crystal, case, method, remark, "transition-state destabilization relative to the clean surface, both energies referenced to the gas (positive = less stable) [eV]"
step MoO₂F₂* + Si* → MoO₂F* + SiF* on Mo(110) with a preadsorbed Si coverage of 10.7 nm⁻², simulation cell of 1.12 nm² in the surface plane, rev-vdW-DF2, this method missed its lab check on clean surfaces' barriers; the surface itself rearranges, 2.32
the reaction IrCp(CO)2* + O* → Ir(cyclo[CCHCHCHCH])(CO)2* + OH* on Ir(111) precovered with 7.4 O per nm², 1.61 nm² cell, rev-vdW-DF2, this method missed its lab check on clean surfaces' barriers; it binds differently on the clean surface; the clean surface's cell may differ in width, 2.41
reaction Rh(cod)(Cp)* + O* → Rh(cyclo[CCHCHCHCH])(cod)* + OH* on Rh(211) precovered with 7.9 O per nm², "1.78 nm² cell, cod: 1,5-cyclooctadiene", r²SCAN+rVV10//rev-vdW-DF2, "the same calculation in rev-vdW-DF2 missed its lab check on clean surfaces' barriers; the layer rearranges into a higher form than its reference, and a lower one may exist; the slab's lower magnetic state isn't used; the clean surface's cell may differ in width", 2.71
the reaction Ru(CH3)Cp(CO)2* → Ru(CH3)(CO)2* + (Cp)* on Ru(0001) precovered with 7.5 NH per nm², 1.59 nm² cell, optB88-vdW//rev-vdW-DF2, the same calculation in rev-vdW-DF2 missed its lab check on clean surfaces' barriers; the layer has a lower arrangement that the search missed; DFT didn't follow the whole path; an earlier saddle may be higher; the clean surface's value is doubtful; it binds differently on the clean surface, 1.65